Ba1 Ni1 Sn2(11-20) (space group R-3m), slab thickness = 4.3 Å by r2SCAN+rVV10 → surface energy γ 0.86 J/m^2
B1 P1 Si2 (space group I-42d), arsenic dopant on a phosphorus site (AsP), substitution level 1/16 by LDA (remark: doubtful: it includes the strain energy of another functional's geometry) → energy of substitution 0.60 eV
perovskite Ti3AlC, niobium dopant on an aluminum site (NbAl), with 25% niobium by PBEsol+DMFT → highest long-lived on-site d-electron moment in the paramagnetic (PM) phase 0.195 μB, instantaneous d-shell moment (maximum over sites) 1.776 μB
Ir1 Pd1 Si2 (space group P21/m) by PET-OMat-S (machine-learned potential) (remark: without LO-TO splitting) → highest Γ-point phonon frequency 407 1/cm
sodium lithium carbonate (space group P63/mmc) by mTASK (remark: doubtful) → electron effective mass m* 2.22 m_0
Br2 Cl2 Cs2 Pb1(100) (space group I4/mmm), slab thickness = 8.4 Å by HSE06 → calculated electronic band gap 3.61 eV
CuBC4N4 (space group P-43m), Cl substituting for C, 1 in 16 by HSE06 → energy of substitution 3.07 eV
Fe2 Ga1 Ti3(110) (space group P4/mmm), slab thickness = 8.2 Å by PBEsol → electron work function 4.40 eV
Mg3 N4 Sn1 Sr1 (space group Cm) by PBEsol → volume 14.1 Å3/atom
Ag1 Hf1 Pd14 (space group P4/mmm), neutral palladium-site vacancy (VPd) (site 2 of 5), simulation box of 32 atoms by PBEsol → DOS near E_F (about ±0.4 eV) 1.104 states/eV per atom
Al4 Ca2 Ga3 Zn1 (space group P-4m2) by PBEsol → DOS near E_F (about ±0.4 eV) 0.268 states/eV per atom
Ba2 Cu1 P1 Pd6(10-10) (space group R-3m), slab thickness = 7.8 Å by PBEsol → surface energy γ 0.99 J/m^2
delafossite CuAlO2 (space group R-3m), H substituting for O, 1 in 14 by SevenNet-0 (machine-learned potential) → energy of substitution 4.13 eV
Cd3 O12 Sn3 W1 (space group R3), neutral oxygen self-interstitial (O_i), 38-atom supercell, referenced to the pure elements by r2SCAN → formation enthalpy 1.00 eV
Nb1 O3 Sr1 (space group Pnma) by PBEsol+DMFT → highest long-lived on-site d-electron moment in the paramagnetic (PM) phase 0.199 μB, instantaneous d-shell moment (maximum over sites) 1.495 μB, mass enhancement factor 1.236
ordered Mg0.25Cd0.125Zn0.625O (space group R3m), neutral magnesium antisite on the zinc site (MgZn) (site 2 of 5), simulation box of 48 atoms by HSE06 → average outward movement of the atoms coordinating the defect site -0.013 angstrom, largest displacement of a host atom 0.025 angstrom
Cs2RbInI4 (space group P2/m), S substituting for I (next to 3 Cs, 1 In and 2 Rb), 1 in 16 by HSE06 → energy of substitution 1.68 eV
Fe5Sn (space group P-3m1), (10-10) surface, 3.5 Å film by HISS → DOS near E_F (about ±0.2 eV) 0.233 states/eV per atom, largest single-site spin moment (m_max) 3.320 μB
Ag4 In8 Sr1 (space group C2/m), neutral indium-site vacancy (VIn) (14-fold site), simulation box of 26 atoms by MS0 → DOS near E_F (about ±0.4 eV) 0.334 states/eV per atom
Ge4 Ni2 Pd1 Pt1 (space group Pm), zinc dopant on a platinum site (ZnPt), substitution level 1/4 by HSE06 → DOS near E_F (about ±0.4 eV) 0.243 states/eV per atom
Al4 C1 N3 Ti8 (space group P-3m1) by optB88-vdW → DOS near E_F (about ±0.4 eV) 0.451 states/eV per atom
Hf2Si (space group I4/mcm) by HSE12+SOC → DOS near E_F (about ±0.4 eV) 0.271 states/eV per atom
Co1 Ni1(001) (space group C2/m), slab thickness = 15.1 Å by mBEEF → magnetization M 1.29 Bohr magnetons per atom
In7 N2 P2 Sb3 (space group R3m), neutral indium-site vacancy (VIn) (site 1 of 7), simulation box of 42 atoms by r2SCAN+SOC → DOS near E_F (about ±0.4 eV) 0.176 states/eV per atom